| Formula | Case | Theory | Remark | Result |
|---|---|---|---|---|
| SiCl on Ni-terminated delta-Ni2Si(100), cell setting b < a < c | surface cell area 1.05 nm² | RPBE//rev-vdW-DF2 | not checked against measurements; the surface itself rearranges; at best metastable in rev-vdW-DF2 | integral formation energy per adsorbate at 12.4 nm⁻² coverage, vs. SiH4(g), HCl(g) and H2(g) -0.26 eV |
| an adlayer of atomic C on Si-terminated NiSi2(111) | 1.15 nm² cell | RPBE//rev-vdW-DF2 | not checked against measurements | ΔE_f per adsorbate at 0.9 nm^-2 vs. CH4(g) and H2(g), mean 3.34 eV |
| C5H4CH3(ads) layer on the Rh(211) slab | surface cell area 1.07 nm² | optB88-vdW//rev-vdW-DF2 | not checked against measurements | ΔE_f per adsorbate at 0.9 nm^-2 vs. CH4(g) and H2(g), mean 3.93 eV; ΔE_f per adsorbate at 1.9 nm^-2 vs. CH4(g) and H2(g), mean 3.99 eV; ΔE_f per adsorbate at 2.8 nm^-2 vs. CH4(g) and H2(g), mean 4.25 eV |
| an adlayer of atomic Ru on Ru/Si-terminated CsCl-type RuSi(110) | 0.97 nm² cell | RPBE//rev-vdW-DF2 | not checked against measurements | mean formation energy per adsorbate at 1.0 per nm², against Ru(s) 1.63 eV |
| an adlayer of CN on Si-terminated TaSi2(10-12) | 1.53 nm² cell | RPBE//rev-vdW-DF2 | not checked against measurements | integral formation energy per adsorbate at 0.7 nm⁻² coverage, vs. CH4(g), NH3(g) and H2(g) 2.55 eV; integral formation energy per adsorbate at 2.6 nm⁻² coverage, vs. CH4(g), NH3(g) and H2(g) 2.57 eV; integral formation energy per adsorbate at 3.9 nm⁻² coverage, vs. CH4(g), NH3(g) and H2(g) 2.62 eV; integral formation energy per adsorbate at 6.5 nm⁻² coverage, vs. CH4(g), NH3(g) and H2(g) 2.78 eV |
| I overlayer of adatoms on Si-terminated CoSi2(111) | surface cell area 1.12 nm² | rev-vdW-DF2 | not checked against measurements | mean energy of formation per adsorbate from I2(g) at 6.3 per nm² -1.23 eV; mean energy of formation per adsorbate from I2(g) at 7.2 per nm² -1.18 eV; mean energy of formation per adsorbate from I2(g) at 8.1 per nm² -1.13 eV |
| adlayer of MoCp on Mo(321) | surface cell area 1.67 nm² | rev-vdW-DF2 | not checked against measurements; at best metastable in rev-vdW-DF2 | ΔE_f per adsorbate at 3.0 nm^-2 vs. Mo(s), CH4(g), H2(g), mean 3.85 eV |
| an adlayer of CN on Pt(111) | 1.29 nm² cell | rev-vdW-DF2 | - | integral formation energy per adsorbate at 10.9 nm⁻² coverage, vs. CH4(g), NH3(g) and H2(g) 3.28 eV; integral formation energy per adsorbate at 14.8 nm⁻² coverage, vs. CH4(g), NH3(g) and H2(g) 3.70 eV |
| adlayer of TiCp on Si-terminated C54-TiSi2(111) | surface cell area 1.82 nm² | optB88-vdW//rev-vdW-DF2 | not checked against measurements; a forced packing, past saturation | ΔE_f per adsorbate at 4.4 nm^-2 vs. Ti(s), CH4(g), H2(g), mean 4.02 eV |
| CN on CoAl(110) with mixed Al/Co termination | surface cell area 0.91 nm² | rev-vdW-DF2 | not checked against measurements | integral formation energy per adsorbate at 1.1 nm⁻² coverage, vs. CH4(g), NH3(g) and H2(g) 1.63 eV; integral formation energy per adsorbate at 2.2 nm⁻² coverage, vs. CH4(g), NH3(g) and H2(g) 1.61 eV; integral formation energy per adsorbate at 3.3 nm⁻² coverage, vs. CH4(g), NH3(g) and H2(g) 1.60 eV; integral formation energy per adsorbate at 4.4 nm⁻² coverage, vs. CH4(g), NH3(g) and H2(g) 1.57 eV; integral formation energy per adsorbate at 5.5 nm⁻² coverage, vs. CH4(g), NH3(g) and H2(g) 1.75 eV; integral formation energy per adsorbate at 6.6 nm⁻² coverage, vs. CH4(g), NH3(g) and H2(g) 1.90 eV |
| adlayer of Cp on Si-terminated hexagonal MoSi2(10-11) | surface cell area 1.07 nm² | RPBE//rev-vdW-DF2 | not checked against measurements | ΔE_f per adsorbate at 0.9 nm^-2 vs. CH4(g) and H2(g), mean 6.74 eV; ΔE_f per adsorbate at 1.9 nm^-2 vs. CH4(g) and H2(g), mean 6.86 eV; ΔE_f per adsorbate at 2.8 nm^-2 vs. CH4(g) and H2(g), mean 7.26 eV; ΔE_f per adsorbate at 3.7 nm^-2 vs. CH4(g) and H2(g), mean 7.28 eV; ΔE_f per adsorbate at 5.6 nm^-2 vs. CH4(g) and H2(g), mean 8.08 eV |
| adlayer of Cp on Al-terminated Al3Ta(110) | surface cell area 1.4 nm² | RPBE//rev-vdW-DF2 | not checked against measurements | ΔE_f per adsorbate at 0.7 nm^-2 vs. CH4(g) and H2(g), mean 6.17 eV; ΔE_f per adsorbate at 1.4 nm^-2 vs. CH4(g) and H2(g), mean 6.22 eV; ΔE_f per adsorbate at 2.2 nm^-2 vs. CH4(g) and H2(g), mean 6.32 eV; ΔE_f per adsorbate at 2.9 nm^-2 vs. CH4(g) and H2(g), mean 6.62 eV; ΔE_f per adsorbate at 3.6 nm^-2 vs. CH4(g) and H2(g), mean 6.80 eV; ΔE_f per adsorbate at 4.3 nm^-2 vs. CH4(g) and H2(g), mean 7.06 eV |
| C5H4Et adsorbed on Ir(211) | surface cell area 1.09 nm² | r2SCAN+rVV10//rev-vdW-DF2 | not checked against measurements | ΔE_f per adsorbate at 0.9 nm^-2 vs. CH4(g) and H2(g), mean 4.59 eV; ΔE_f per adsorbate at 1.8 nm^-2 vs. CH4(g) and H2(g), mean 4.73 eV; ΔE_f per adsorbate at 2.7 nm^-2 vs. CH4(g) and H2(g), mean 5.02 eV |
| layer of CN adsorbed on the (001) face of beta-Mo2N terminated by both molybdenum and nitrogen | surface cell area 1.08 nm² | RPBE//rev-vdW-DF2 | not checked against measurements; the surface itself rearranges | integral formation energy per adsorbate at 10.2 nm⁻² coverage, vs. CH4(g), NH3(g) and H2(g) 3.01 eV; integral formation energy per adsorbate at 11.1 nm⁻² coverage, vs. CH4(g), NH3(g) and H2(g) 3.16 eV; integral formation energy per adsorbate at 13.0 nm⁻² coverage, vs. CH4(g), NH3(g) and H2(g) 3.44 eV |
| O overlayer of adatoms on Si-terminated Mo5Si3(110) | surface cell area 1.01 nm² | RPBE//rev-vdW-DF2 | not checked against measurements | mean energy of formation per adsorbate from O2(g) at 1.0 per nm² -3.11 eV; mean energy of formation per adsorbate from O2(g) at 4.0 per nm² -3.03 eV; mean energy of formation per adsorbate from O2(g) at 6.0 per nm² -3.17 eV; mean energy of formation per adsorbate from O2(g) at 8.0 per nm² -3.12 eV; mean energy of formation per adsorbate from O2(g) at 9.9 per nm² -3.05 eV |
| Ru(10-15) slab with a CN adsorbate layer | surface cell area 1.35 nm² | r2SCAN+rVV10//rev-vdW-DF2 | lies above a mixture of thinner and denser layers in rev-vdW-DF2 | integral formation energy per adsorbate at 10.3 nm⁻² coverage, vs. CH4(g), NH3(g) and H2(g) 2.23 eV |